Simulation summary

Formula	Space group	Theory	Remark	ΔE_f [eV per atom]
YMn2Sn2	I4/mmm, no. 139	r2SCAN	not the ground state	-0.4